DFT results

When an O atom (neighbours Ga at 1.85 Å (which has 4 O), In at 2.08 Å (3 O), In at 2.26 Å (6 O); 3.91 Å from the defect) at an O vacancy holding one H (charge -1; as H on metal; the missing O was bonded to 1 In and 3 Zn; nearest metals Zn at 1.7 Å, Zn at 1.9 Å, Zn at 2.6 Å, In at 3.1 Å and Ga at 3.3 Å) in amorphous-phase InGaZnO4 is calculated with r²SCAN (remark: such values missed their lab check; a learned potential made the glass; metals trap two of the electrons, and in HSE06 such forms are almost never as stable as charge +1), the oxygen-17 quadrupolar coupling C_Q is -3.12 MHz and the asymmetry parameter of the nuclear quadrupole interaction is 0.70.